Calculated properties

A nanosheet of ScTeI (space group #156) (1L) was studied in r²SCAN-L, where its calculated smallest direct gap equals 1.962 eV.

La substituting for Ba in Ba2MgPd4In3 (space group C222) (1 in 6) was studied in PET-OMat-S (machine-learned potential), where its substitution energy equals -0.21 eV.

A Zr substitutional on Ca (18-fold site) in Sn2Au9Ca3 (space group #12) (1 out of 6) was studied in r2SCAN meta-GGA, where its density of states within about 0.4 eV of the Fermi level equals 0.392 states/eV per atom.

Within r2SCAN meta-GGA, a neutral Hf vacancy in Hf2ZrInC (space group P4/mmm) (30-atom cell, from the pure elements) is found to have a formation energy of 1.68 eV.

Within DFT (PBEsol), Cu2RhCo3Mo2 (space group #21) (remark: doubtful: it relaxed to a cell whose proportions differ from the given one's by over 8%) is found to have a density of states within about 0.4 eV of the Fermi level of 0.777 states/eV per atom, a shear modulus (Hill average) of 107.2 GPa, a Young's modulus (Hill average) of 283.3 GPa, a highest zone-centre vibration of the computed cell of 270.3 cm⁻¹, an energy of mixing from MoRh2Cu and MoCo2Cu in the I4/mmm structure of 19.72 meV/atom and a Poisson's ratio (Hill average) of 0.321.

Within optPBE-vdW, Y2VIr2Rh (space group C2/m) is found to have a density of states within about 0.4 eV of the Fermi level of 0.632 states/eV per atom and an energy of mixing from Y2VIr3 and Y2VRh3 in the R-3m structure of -5.305 meV/atom.

Within r2SCAN meta-GGA, CdZn4S5 (space group Imm2) is found to have a formation energy of -0.95 eV/atom.

Hf5CoZn4 (space group P4/mmm) was studied in HSE06 hybrid DFT, where its calculated band gap equals 0.00 eV.

A Nb substitutional on Ti in CoFeTi2Sb2 (space group #115) (1 out of 8) was studied in DFT (PBEsol), where its substitution energy equals 0.02 eV.

Within HISS, the (110) MnNb4Ta3 surface (space group #123) (thickness t = 6.8 Å) (remark: doubtful: the cells may be in different spin or electronic states, so their differences needn't come from the stated change) is found to have a magnetic moment of 0.28 μB/atom.

Within r2SCAN meta-GGA, Pt5Rh4 (space group #139) is found to have a volume of 14.6 Å³/atom.

The (100) surface of La3Ni7Cu2 (space group C2/m) (8.2 Å film) was studied in DFT-LDA, where its density of states within about 0.2 eV of the Fermi level equals 0.696 states/eV per atom.